{"formula": "BaPtBi", "sg": "P6̄m2", "xc": "r2SCAN+rVV10", "absorption of a small sphere in water (400 to 700 nm) [μm²/μm³]": 22, "absorption of a small sphere in water (700 to 1350 nm) [μm²/μm³]": 4.1}
{"formula": "HfNbPd", "sg": "P4/nmm", "xc": "r2SCAN", "absorption of a small sphere in water (400 to 700 nm) [μm²/μm³]": 13, "absorption of a small sphere in water (700 to 1350 nm) [μm²/μm³]": 5.0}
{"formula": "Ti₆ZnBi", "sg": "P6̄m2", "xc": "r2SCAN", "absorption of a small sphere in water (400 to 700 nm) [μm²/μm³]": 16, "absorption of a small sphere in water (700 to 1350 nm) [μm²/μm³]": 4.7}
{"formula": "Co₅PdS₈", "sg": "F4̄3m", "xc": "r2SCAN", "absorption of a small sphere in water (400 to 700 nm) [μm²/μm³]": 16, "absorption of a small sphere in water (700 to 1350 nm) [μm²/μm³]": 7.0}
{"formula": "La₂YIr₉", "sg": "R3̄m", "xc": "r2SCAN", "absorption of a small sphere in water (400 to 700 nm) [μm²/μm³]": 11, "absorption of a small sphere in water (700 to 1350 nm) [μm²/μm³]": 3.3}
{"formula": "NbSe₂", "sg": "R3̄m", "xc": "r2SCAN+rVV10", "absorption of a small sphere in water (400 to 700 nm) [μm²/μm³]": 19, "absorption of a small sphere in water (700 to 1350 nm) [μm²/μm³]": 7.1}
{"formula": "SrSn₄Se₈", "sg": "R3̄m", "xc": "r2SCAN+rVV10", "absorption of a small sphere in water (400 to 700 nm) [μm²/μm³]": 5.3, "absorption of a small sphere in water (700 to 1350 nm) [μm²/μm³]": 4.1}
{"formula": "PdTe₄", "sg": "Pmna", "xc": "r2SCAN+rVV10", "absorption of a small sphere in water (400 to 700 nm) [μm²/μm³]": 15, "absorption of a small sphere in water (700 to 1350 nm) [μm²/μm³]": 3.7}